| compound | case | functional | ⁶⁹Ga nuclear quadrupole coupling eQV_zz/h [MHz] | spin density integrated over the atom's Voronoi cell [electrons] |
|---|---|---|---|---|
| wurtzite gallium(III) nitride | interstitial Ti atom (Ti_{i}), charge +2, spin 1, about C3v symmetry, nucleus: Ga with 4 N at 1.82 to 2.12 Å and 1 Ti at 2.34 Å, 2.34 Å from the atom with the most spin, mean of 3 alike | PBEsol on HSE06 geometries | -63.5 | 0.048 |